Simulation summary

## CaZn$_{4}$ (I4/mmm, no. 139)
r²SCAN results
TCR at room temperature: 0.35 % per K
77 K resistivity: 2.4 micro-ohm cm
resistivity of a 8 nm nanowire along the most favorable of the three axes at room temperature: 21 micro-ohm cm
current-weighted average electron MFP ⟨ℓ⟩ at room temperature: 7.5 nm
Drude scattering time τ at room temperature: 7.3 fs
Wiedemann–Franz electronic thermal conductivity at room temperature: 60 W/(m·K)

## F$_{6}$MnPt (R-3, no. 148)
r2SCAN+U and HSE06 results
highest polar LO phonon frequency: 637 cm⁻¹

## AlCa$_{2}$GaO$_{5}$ (Ima2, no. 46)
r²SCAN results
most intense Raman peak: 713 cm⁻¹
integrated intensity of the strongest Raman line as a percentage of the total: 48
Raman scattering efficiency of the most intense mode: 82 ×10⁻⁹ per cm per sr
total Raman efficiency S$_{tot}$: 170 ×10⁻⁹ per cm per sr
⟨ε$_{∞}$⟩: 3.42

## GdTlSe2 (#166), at 600 K
r2SCAN+rVV10 results
single-grain lattice thermal conductivity κ$_{l}$ (a axis, 100 nm grain): 0.74 W/(m·K)
lattice thermal conductivity κ$_{L}$ of an individual 100 nm crystallite along the b axis: 0.74 W/(m·K)
κ$_{L}$ along c in a single 100 nm grain: 0.45 W/(m·K)

## β-WB (Cmcm)
PBEsol + spin-orbit coupling results
ħω_max: 89 meV

## antiperovskite OSnSr$_{3}$
r2SCAN+rVV10 results
average vibrational frequency of the strontium atoms: 113 cm⁻¹
average vibrational frequency of the tin atoms: 90 cm⁻¹
average vibrational frequency of the oxygen atoms: 297 cm⁻¹

## famatinite (Cu$_{3}$S$_{4}$Sb), at a temperature of 300 K
r²SCAN results
phonon frequency at which cumulative κ$_{lat}$ reaches 50% of the total: 40 cm⁻¹
phonon frequency at which cumulative κ$_{lat}$ reaches 90% of the total: 85 cm⁻¹

## AgBaSbSr (F-43m, no. 216)
r2SCAN+rVV10 results
one-dimensional rms displacement of Ba atoms at 298 K: 0.118 Å
one-dimensional rms displacement of Sr atoms at 298 K: 0.124 Å
one-dimensional rms displacement of Ag atoms at 298 K: 0.172 Å
one-dimensional rms displacement of Sb atoms at 298 K: 0.114 Å

## As$_{2}$Ca$_{3}$P (P-62m, no. 189), at a temperature of 300 K
r2SCAN+rVV10 results
phonon frequency below which 50% of the heat is carried for a grain size of 100 nm: 76 cm⁻¹
phonon frequency below which 90% of the heat is carried for a grain size of 100 nm: 183 cm⁻¹

## Ca$_{2}$NiPt$_{2}$ (Immm, no. 71)
PBEsol + spin-orbit coupling results
ħω_max: 34 meV

## Ba$_{3}$CF$_{7}$O$_{3}$Sc (Cmcm, no. 63), electrons
r2SCAN + spin-orbit coupling results
remark: The electrons are so heavy that they may hop rather than move in bands, which the calculation assumes
Seebeck coefficient (1e+18 cm⁻³ doping, 600 K): -818 μV K⁻¹
Seebeck coefficient (1e+19 cm⁻³ doping, 600 K): -620 μV K⁻¹
Seebeck coefficient (1e+20 cm⁻³ doping, 600 K): -421 μV K⁻¹
Seebeck coefficient (1e+21 cm⁻³ doping, 600 K): -219 μV K⁻¹

## P$_{2}$Se$_{6}$Te (R3, no. 146)
r2SCAN+rVV10 and r2SCAN results
k²_max (thickness-shear mode): 10.1 %
maximum effective transverse piezoelectric coefficient e$_{31}$,f: 0.85 C/m2
max. energy harvesting FoM: 2.7 GPa